Formula	Space group	System	Functional	Remark	Electron affinity [eV]	experiment
Ge2PBr	-	2D form, +2% in-plane biaxial strain	PW91	-	4.48	-
bismuth tellurochloride	P63mc	2D form, 2L	HSE06@PBE	doubtful	5.48	-
ZrPtS2Se2	Pm	2D form, 1-layer-thick film	DFT-LDA	doubtful	5.08	-
Sc2InGaO6	P-3m1	(10-10)-oriented surface, 5.8 Å thin film	GGA-PBEsol	-	4.55	-
PbZnSe2	R3m	2D form, 4L	GGA-PBE	doubtful	4.94	-
PbSb2Te4	-	2D form	HSE06 hybrid DFT	-	4.17	-
Ga3PAs2	Imm2	(100)-oriented surface, 4.0 Å thin film	r²SCAN+D3(BJ)-ATM	-	3.61	-
CsCaBr3	P63/mmc	(10-10) surface, 6.7 Å film	r2SCAN meta-GGA	-	1.36	-
boron phosphide	-	slab model of the (110) surface, approximately 10 Å thick, with As on the outermost P sites	vdW-DF-cx	-	4.67	-
rhombohedral BiAlO3	R3c	(11-20) surface, 10.8 Å film	HSE06@PBE	-	3.11	-
rock salt lead sulfide	-	(001)-oriented surface, 18.0 Å thin film	r2SCAN meta-GGA	-	3.20	PbS (Fm-3m): electron affinity = 4.6 eV (300 K)
TiSnSe4	Imma	(110)-oriented surface, 10.6 Å thin film	GGA-PBE	-	5.34	-
SiGe3	P3m1	(11-20) surface, 8.0 Å film, hydrogen-capped	GGA-PBEsol	-	3.17	-
ThTe2I2	C2/m	2D form, 3L	HSE06 hybrid DFT	-	4.19	-
cadmium sulfide	P63/mmc	(10-10)-oriented surface, 9.9 Å thin film	GGA-PBE	-	4.94	CdS (P63mc): electron affinity = 4.5 eV (approximate value)
HgZnSe2	R3m	(11-20) surface, 10.4 Å film	DFT-LDA	-	4.62	-
zinc blende tin carbide	-	(110)-oriented surface, film thickness: 5.3 Å, termination: H	HSE06@PBE	-	2.09	-
WMo2S6	Cm	2D form, 1-layer-thick film	HSE06@PBE	-	3.61	-
NaZnAs	P4/nmm	(100)-oriented surface, 10.3 Å thin film	HSE06@PBE	-	3.28	-
γ-lithium aluminate	-	(001)-oriented surface, 4.7 Å thin film	GGA-PBEsol	-	2.59	-
InGaAlAs3	Cm	(010)-oriented surface, 6.2 Å thin film	GGA-PBEsol	-	4.83	-
SnPtS4	-	2D form	r2SCAN meta-GGA	-	4.88	-
MgSiO3	C2/m	(100) surface, 20.8 Å film	GGA-PBE	-	3.34	-
3R-MoSSe	R3m	2D form, 3L	r2SCAN meta-GGA	doubtful	5.59	-
KInS2	I-42d	(110) surface, 10.1 Å film	HSE06@PBE	-	2.83	-
Ga3AlIn2N6	P31m	(10-10)-oriented surface, 4.9 Å thin film	GGA-PBEsol	-	4.45	-
Al2Ga2Te2SeS	-	2D form	GGA-PBEsol	doubtful	4.13	-
magnesium oxide	Fm-3m	(001)-oriented surface, 10.5 Å thin film	WC	-	1.50	MgO (Fm-3m): electron affinity = 1.2 eV
InGaSb2	P3m1	(11-20)-oriented surface, 6.7 Å thin film	GGA-PBEsol	-	4.45	-
In4GaSb5	Imm2	(100) surface, 6.8 Å film	PW91	-	4.30	-
LiAlS2	R3m	(11-20) surface, 9.4 Å film	GGA-PBEsol	-	3.96	-
Bi2Sb2SeTe5	Cm	sheet, 1 layer	PBE+D3(BJ)	doubtful	4.40	-